First-principles data

[r2SCAN+rVV10] fluorinated β-Ga₂O₃ (010) surface with an F coverage of 11.6 nm⁻², ligand transfer F* + SiBr4 → Br* + SiFBr3, which hands Br to a top Ga atom (originally bonded to 3 F and 2 O), surface area of 1.37 nm² per cell (remark: the surface is metastable, as it has a lower form): length of the new Br-Ga bond in the product = 2.47 Å